Computed values

Task: estimate the DFT (r2SCAN) result for neutral antisite Hf on the Sn sublattice in Hf4AuSnN2 (space group No. 187) (32 atoms/cell).
Answer: density of states within about 0.4 eV of the Fermi level 0.365 states/eV per atom

Q: What does DFT (PBEsol) give for In5S8 (space group No. 119)?
A: The density of states within about 0.4 eV of the Fermi level is 0.699 states/eV per atom.

Q: What does MGGAC give for Pd3Sb2 (space group Ibam)?
A: The density of states within about 0.4 eV of the Fermi level is 0.377 states/eV per atom.

Task: estimate the hybrid DFT (HSE06) result for Hf4MoGe3 (space group No. 140).
Answer: density of states within about 0.4 eV of the Fermi level 0.357 states/eV per atom

Task: estimate the DFT (PBEsol) result for Ir2Ag3PtNi2Al8 (space group No. 38).
Answer: density of states within about 0.4 eV of the Fermi level 0.308 states/eV per atom and energy of mixing from IrPt2NiAl4 and IrAg2NiAl4 in the I4mm structure -8.808 meV/atom

Q: What does DFT (r2SCAN) give for Zr5C4N (space group C2/m)?
A: The density of states within about 0.4 eV of the Fermi level is 0.161 states/eV per atom.

Q: What does DFT (PBEsol) give for a neutral Bi vacancy in Ba3ScBi2O9 (space group No. 164) (30 atoms/cell)?
A: The density of states within about 0.4 eV of the Fermi level is 0.702 states/eV per atom.

Q: What does r2SCAN+SOC give for a Hf substitutional on Ti in MgTi3N (space group No. 166) (sublattice concentration 1/21)?
A: The density of states within about 0.4 eV of the Fermi level is 0.704 states/eV per atom.

Q: What does DFT (PBEsol) give for a Re substitutional on Zr in rock-salt ZrN (space group No. 225) (sublattice concentration 1/16)?
A: The density of states within about 0.4 eV of the Fermi level is 0.344 states/eV per atom.

Task: estimate the HISS result for Co3Ga2Sn2 (space group C2/m).
Answer: density of states within about 0.4 eV of the Fermi level 0.145 states/eV per atom, spin polarisation near the Fermi level 43.97 % and largest spin moment on one atom 1.677 μB

Q: What does r2SCAN-L give for LaRh6Si3Sb (space group No. 187)?
A: The density of states within about 0.4 eV of the Fermi level is 0.420 states/eV per atom.

Task: estimate the OFR2 result for Ba3LaTi4O12 (space group No. 123).
Answer: density of states within about 0.4 eV of the Fermi level 0.199 states/eV per atom

Q: What does r2SCAN+D3(BJ) give for Hf2ZrNb2S10 (space group P3m1)?
A: The density of states within about 0.4 eV of the Fermi level is 0.305 states/eV per atom.

Task: estimate the DFT (r2SCAN) result for an Ag substitutional on Pd in SrPdIn4 (space group No. 11) (sublattice concentration 1/4).
Answer: density of states within about 0.4 eV of the Fermi level 0.353 states/eV per atom

Task: estimate the DFT (r2SCAN) result for CaSi3 (space group No. 139).
Answer: density of states within about 0.4 eV of the Fermi level 0.317 states/eV per atom

Q: What does DFT (r2SCAN) give for In3Te2 (space group No. 12)?
A: The density of states within about 0.4 eV of the Fermi level is 0.316 states/eV per atom.

Q: What does hybrid DFT (HSE06) give for As substituting for Sb in Ca6NiSb2 (space group P-62m) (1 in 12)?
A: The density of states within about 0.4 eV of the Fermi level is 0.479 states/eV per atom.

Q: What does DFT (PBEsol) give for SnSi2Ge3 (space group No. 4)?
A: The density of states within about 0.4 eV of the Fermi level is 0.117 states/eV per atom.

Task: estimate the hybrid DFT (HSE06) result for Ti2B (space group No. 12).
Answer: density of states within about 0.4 eV of the Fermi level 0.439 states/eV per atom

Q: What does vdW-DF3-opt2 give for a Ni substitutional on Al in YPd2Al3 (space group No. 191) (sublattice concentration 1/18)?
A: The density of states within about 0.4 eV of the Fermi level is 0.467 states/eV per atom.

Task: estimate the HSE06+D3(BJ) result for a neutral Te vacancy (site 2 of 6) in HfZrPtTe6 (space group No. 156) (36 atoms/cell) (remark: doubtful: the average over energy may be far from the value at the Fermi level itself, and can even change the other way).
Answer: density of states within about 0.4 eV of the Fermi level 0.204 states/eV per atom

Task: estimate the HSEsol result for a W substitutional on Ti (site 3 of 3) in MgTi5N6 (space group No. 12) (sublattice concentration 1/15).
Answer: density of states within about 0.4 eV of the Fermi level 0.225 states/eV per atom

Q: What does hybrid DFT (HSE06) give for a neutral Ag-on-Ca antisite in CaAgAl6 (space group P4/mmm) (32-atom cell)?
A: The density of states within about 0.4 eV of the Fermi level is 0.255 states/eV per atom.

Q: What does WC give for Co2NiPd2Si10 (space group Immm)?
A: The density of states within about 0.4 eV of the Fermi level is 0.216 states/eV per atom.

Q: What does DFT (PBEsol) give for a neutral Cu interstitial in Ca2Pt7CuP3 (space group No. 119) (26 atoms/cell)?
A: The density of states within about 0.4 eV of the Fermi level is 0.421 states/eV per atom.

Q: What does HISS give for Ag2SnGeTe4 (space group No. 42)?
A: The density of states within about 0.4 eV of the Fermi level is 0.035 states/eV per atom.

Q: What does GAM give for a Co substitutional on Fe in Y2FeZnC (space group No. 123) (sublattice concentration 1/6)?
A: The density of states within about 0.4 eV of the Fermi level is 0.518 states/eV per atom.

Task: estimate the DFT (PBEsol) result for a neutral Y vacancy in Y3Fe4Ga4 (space group No. 121) (33 atoms/cell).
Answer: density of states within about 0.4 eV of the Fermi level 0.941 states/eV per atom, spin polarisation near the Fermi level -20.93 %, net spin moment of the cell 12.95 μB and largest spin moment on one atom 1.543 μB

Q: What does BEEF-vdW give for a Ge substitutional on Ga in MnAu2Ga (space group No. 225) (sublattice concentration 1/8)?
A: The density of states within about 0.4 eV of the Fermi level is 0.417 states/eV per atom, the spin polarisation near the Fermi level is -25.61 % and the largest spin moment on one atom is 4.023 μB.

Task: estimate the OFR2 result for a neutral Pt vacancy in Zr6PtIn (space group No. 200) (32 atoms/cell).
Answer: density of states within about 0.4 eV of the Fermi level 1.072 states/eV per atom

Task: estimate the BEEF-vdW result for V9Se8 (space group No. 1).
Answer: density of states within about 0.4 eV of the Fermi level 0.649 states/eV per atom

Task: estimate the DFT (r2SCAN) result for an Al substitutional on Pt in damiaoite (PtIn2) (sublattice concentration 1/8).
Answer: density of states within about 0.4 eV of the Fermi level 0.359 states/eV per atom